Simulation summary

When Ba3Mg2Sb4 (space group C2/m) is calculated with r2SCAN+rVV10, the electronic density of states N(EF) with SO coupling is 0.10 per eV per atom.

We ran r2SCAN+rVV10 on ZrNiBi (space group Pmma) and found that its electronic density of states N(EF) with SO coupling is 0.51 per eV per atom.

We ran r2SCAN on Eu2Tl3In (space group P3m1) and found that its electronic density of states N(EF) with SO coupling is 0.25 per eV per atom.

We ran r2SCAN on ScCu2Au (space group Pmmn) and found that its electronic density of states N(EF) with SO coupling is 0.42 per eV per atom.

When Ca2Ir3Al9 (space group C2/c) is calculated with r2SCAN, the electronic density of states N(EF) with SO coupling is 0.33 per eV per atom and the cohesive energy including spin-orbit coupling is 4.77 eV/atom.

When Nb12RhPt3 (space group Pmmm) is calculated with r2SCAN, the electronic density of states N(EF) with SO coupling is 1.02 per eV per atom and the cohesive energy including spin-orbit coupling is 6.49 eV/atom.

When FeTeSe (space group Pmn21) is calculated with r2SCAN, the electronic density of states N(EF) with SO coupling is 0.30 per eV per atom.

When RhAu2Ga8 (space group C2/m) is calculated with r2SCAN, the electronic density of states N(EF) with SO coupling is 0.32 per eV per atom.

We ran r2SCAN on Pt2AgAu (space group R-3m) and found that its electronic density of states N(EF) with SO coupling is 0.44 per eV per atom.

We ran r2SCAN on Hf2Rh3Sn2 (space group R3m) and found that its electronic density of states N(EF) with SO coupling is 0.48 per eV per atom.

When Sr8Pt2Au3 (space group Cmmm) is calculated with r2SCAN, the electronic density of states N(EF) with SO coupling is 0.54 per eV per atom.

We ran r2SCAN on HfZrFe (space group C2/m) and found that its electronic density of states N(EF) with SO coupling is 0.73 per eV per atom and its cohesive energy including spin-orbit coupling is 5.41 eV/atom.